DFT results

The reaction O-[C3H9Si]* + ZnEt2 → O-ZnEt* + [C3H9Si]Et (ZnEt2 = diethylzinc) at a full inhibitor layer of (dimethylamino)trimethylsilane (bound by SiMe3(NMe2) + H* → SiC3H9* + C2H7N; 2.8 per nm²), less one molecule per cell, on amorphous SiO2 with 4.1 OH per nm² (1.45 nm² cell) was studied in optB88-vdW//r2SCAN+rVV10 (remark: not checked against measurements; one patch of a glass that a learned potential made; the slab has a lower form), where its transition-state energy relative to the separated reactants equals 1.53 eV, its ETS − EIS, with the adsorbed state as initial state (IS) equals 2.43 eV, its final-state energy with products adsorbed, relative to reactants at infinite separation equals -0.53 eV and its reaction energy from the separated reactants to the separated products equals 0.27 eV.
Within rev-vdW-DF2//r2SCAN+rVV10, the reaction Hf(OiPr)4 → C12H27HfO4* + H* (by C-H scission; Hf(OiPr)4 = tetraisopropoxohafnium) at a full inhibitor layer of butanethiol (bound by BuSH → C4H9* + S* + ½ H2; 2.7 per nm²), less one molecule per cell, on W (110), bare (surface cell area 1.48 nm²) (remark: not checked against measurements; a higher saddle may lie on the way; an unconfirmed saddle; the inhibitors move aside, over an unknown barrier) is found to have a transition-state energy relative to the separated reactants of -0.55 eV, an ETS − EIS, with the adsorbed state as initial state (IS) of 1.17 eV and a transition-state destabilization by the inhibitor (positive if raised), inhibited minus uninhibited surface at their respective best sites of 2.22 eV.
Within rev-vdW-DF2//r2SCAN+rVV10, the reaction Hf(NMe2)4 → C8H23HfN4* + H* (by C-H scission; Hf(NMe2)4 = tetrakis(dimethylamido)hafnium) at a full inhibitor layer of acetylacetone (enol) (bound by Hacac → C5H7O2* + ½ H2; 2.5 per nm²) on Ru (0001), bare (surface cell area 1.57 nm²) (remark: not checked against measurements; the inhibitors move aside, over an unknown barrier) is found to have a transition-state energy relative to the separated reactants of 0.33 eV, an ETS − EIS, with the adsorbed state as initial state (IS) of 1.16 eV, a transition-state destabilization by the inhibitor (positive if raised), inhibited minus uninhibited surface at their respective best sites of 3.17 eV and a final-state energy with products adsorbed, relative to reactants at infinite separation of -0.51 eV.
Within HSE06-D3(BJ)//r2SCAN+rVV10, the reaction N-H* + MoOF4 → N-MoOF3* + HF at a full inhibitor layer of acetylacetone (enol) (bound by Hacac + NH2* → C5H7O2* + NH3; 3.4 per nm²), less one molecule per cell, on a-Si3N4 with 4.3 NH2/nm² and 4.3 NH/nm² (surface cell area 1.16 nm²) (remark: not checked against measurements; its edge-sharing tetrahedra may be unusually reactive; one patch of a glass that a learned potential made; the slab has a lower form) is found to have a transition-state energy relative to the separated reactants of 0.68 eV, an ETS − EIS, with the adsorbed state as initial state (IS) of 1.82 eV, a transition-state destabilization by the inhibitor (positive if raised), inhibited minus uninhibited surface at their respective best sites of 1.53 eV and a reaction energy from the separated reactants to the separated products of -0.17 eV.